Calculated properties

Formula	Method	Remark	Result
I-42d AgGaS2(101)/Fm-3m Na2Te(111) stack	r²SCAN+rVV10	-	separation work 0.506 J/m2; shortest nearest-neighbour distance across the interface 2.64 Å; interface dipole potential 1.49 eV
Fm-3m Ni(100)/I4/mmm TiGa3(001) stack	r²SCAN+rVV10	-	separation work 4.35 J/m2; shortest nearest-neighbour distance across the interface 2.33 Å; Φ(Ni) − Φ(TiGa3) 0.816 eV
I4/mmm Sm2O2Te(101)/P42/mnm TiO2(110) stack	r²SCAN+rVV10	-	separation work 0.988 J/m2; shortest nearest-neighbour distance across the interface 2.36 Å; interface dipole potential -2.10 eV
Cmc21 ZrGeTe4(010)/R-3m Bi2Se3(0001) stack	r²SCAN+rVV10	-	separation work 0.189 J/m2; shortest nearest-neighbour distance across the interface 3.35 Å; interface dipole potential -0.0904 eV
P-3m1 SnS2(0001)/F-43m AlSb(110) stack	r²SCAN+rVV10	-	separation work 0.0234 J/m2; shortest nearest-neighbour distance across the interface 2.43 Å; interface dipole potential 0.615 eV
P63/m Nb3Te4(10-10)/Fm-3m NdN(100) stack	r²SCAN+rVV10	this method failed a lab check: work of separation	separation work 1.63 J/m2
P21/c SrBiO3(011)/6H SiC(0001)A stack, fit 2	r²SCAN+rVV10	-	separation work 4.36 J/m2; shortest nearest-neighbour distance across the interface 1.61 Å; interface dipole potential -0.802 eV
C2/m Nb6C5(11-1)/P212121 BaGeO3(001) stack, fit 2	r²SCAN+rVV10	this method failed a lab check: work of separation	separation work 1.05 J/m2
Fd-3m Mg2GeO4(111)/Pn-3m Cu2O(111) stack	r²SCAN+rVV10	-	separation work 2.14 J/m2; shortest nearest-neighbour distance across the interface 1.78 Å; interface dipole potential 0.884 eV
I4/mmm Sr2TiO4(001) on F-43m GaAs(100), fit 2	r²SCAN+rVV10	-	separation work 1.18 J/m2; shortest nearest-neighbour distance across the interface 1.88 Å; interface dipole potential -2.92 eV
Pnma MoO3(100)/Fm-3m K2O(111) stack	r²SCAN+rVV10	-	separation work 0.944 J/m2; shortest nearest-neighbour distance across the interface 2.66 Å; interface dipole potential 4.44 eV
C2/m NbSb2(001)/Pm-3m SrMg(111) stack, fit 3	r²SCAN+rVV10	-	separation work 2.48 J/m2; shortest nearest-neighbour distance across the interface 2.86 Å; Φ(NbSb2) − Φ(SrMg) 2.26 eV
Fm-3m NaI(100)/Pm-3m CsAu(110) stack	r²SCAN+rVV10	-	separation work 0.252 J/m2; shortest nearest-neighbour distance across the interface 3.10 Å; interface dipole potential 0.501 eV
Pnma Ni2Si(100)/P-6m2 TaN(10-11) stack	r²SCAN+rVV10	-	separation work 4.62 J/m2; shortest nearest-neighbour distance across the interface 1.92 Å; Φ(Ni2Si) − Φ(TaN) 0.204 eV
I4/mmm CaO2(001)/P63mc ZnO(10-10) stack	r²SCAN+rVV10	-	separation work 0.883 J/m2; shortest nearest-neighbour distance across the interface 2.36 Å; interface dipole potential -0.708 eV
Fd-3m Co3O4(110) on P42/mnm SnO2(100)	r²SCAN+rVV10	-	separation work 1.46 J/m2; shortest nearest-neighbour distance across the interface 1.79 Å; interface dipole potential -1.06 eV
Fm-3m Ag(110)/P-4m2 Ga2AsP(100) [zincblende (110)] stack	r²SCAN+rVV10	this method failed a lab check: work of separation	separation work 1.31 J/m2
I41/amd Sn(100)/Pnma SrNbO3(100) stack	r²SCAN+rVV10	-	separation work 1.35 J/m2; shortest nearest-neighbour distance across the interface 2.92 Å; Φ(Sn) − Φ(SrNbO3) 1.86 eV
Pm-3m SrHg(110)/F-43m InSb(110) stack	r²SCAN+rVV10	this method failed a lab check: work of separation	separation work 1.12 J/m2
P-4m2 AlInP2(100) [zincblende (110)] on F-43m CdS(110)	r²SCAN+rVV10	-	separation work 1.70 J/m2; shortest nearest-neighbour distance across the interface 2.32 Å; interface dipole potential 0.177 eV
F-43m ScNiSb(100)/Fm-3m SrS(100) stack	r²SCAN+rVV10	-	separation work 1.47 J/m2; shortest nearest-neighbour distance across the interface 2.46 Å; interface dipole potential 1.85 eV
I4/mcm TlInSe2(100)/F-43m ZnSe(111)B stack, fit 2	r²SCAN+rVV10	-	separation work 0.499 J/m2; shortest nearest-neighbour distance across the interface 2.39 Å; interface dipole potential -0.475 eV
P-62m TaN(10-10)/Fm-3m TiN(100) stack, fit 2	r²SCAN+rVV10	-	separation work 3.21 J/m2; shortest nearest-neighbour distance across the interface 2.07 Å; Φ(TaN) − Φ(TiN) 1.60 eV
I-42d CdGeAs2(100)/P6322 CaTa4O11(11-20) stack	r²SCAN+rVV10	-	separation work 0.897 J/m2; shortest nearest-neighbour distance across the interface 1.84 Å; interface dipole potential 0.906 eV
Pm-3n Mo3Ga(100)/P4/nmm Ba2OTe(001) stack, fit 2	r²SCAN+rVV10	this method failed a lab check: work of separation	separation work 0.959 J/m2
R-3m CdCN2(01-12)/F-43m ZnS(100) stack	r²SCAN+rVV10	-	separation work 0.698 J/m2; shortest nearest-neighbour distance across the interface 2.07 Å; interface dipole potential -0.981 eV
Pnnm CuSe2(010)/P42/mnm TaO2(100) stack	r²SCAN+rVV10	-	separation work 1.34 J/m2; shortest nearest-neighbour distance across the interface 2.35 Å; Φ(CuSe2) − Φ(TaO2) 0.456 eV
Im-3m Na(110)/P63mc MoN(10-10) stack, fit 2	r²SCAN+rVV10	-	separation work 1.29 J/m2; shortest nearest-neighbour distance across the interface 2.28 Å; Φ(Na) − Φ(MoN) -1.44 eV
I4/mmm Pt2Si(100) on C2/m AlNbO4(001)	r²SCAN+rVV10	this method failed a lab check: work of separation	separation work 0.631 J/m2
V2O5(001) covered by Ni(001)	r²SCAN+rVV10	this method failed a lab check: a work of adhesion's change between two substrates	ideal work of separation (W_sep) 1.42 J/m2; adhesion energy Wad (capped at twice the metal's surface energy) 1.42 J/m2; contact angle θ 121 deg
P21212 Pd7Se4(010) on Fm-3m Cu(100)	r²SCAN+rVV10	-	separation work 2.64 J/m2; shortest nearest-neighbour distance across the interface 2.43 Å; Φ(Pd7Se4) − Φ(Cu) 0.302 eV
Pnnm InS(100)/Pnma YF3(010) stack	r²SCAN+rVV10	-	separation work 0.202 J/m2; shortest nearest-neighbour distance across the interface 2.39 Å; interface dipole potential 0.165 eV